A surface Mo atom (bonded to 2 O and 10 Mo, and to N of the adsorbate; 0.9 Å below the adsorbate-free surface's top heavy atom) beside adsorbed atomic N on Mo(110)-(2×1)-O (θ = 1/2, 3-fold hollow sites) (coverage 0.89 per nm²) was studied in r²SCAN on r²SCAN+rVV10 geometries, where its ground-state q_Bader(Mo) equals 0.96 e and its Bader charge of Mo with the core hole (hole charge included) equals 0.54 e.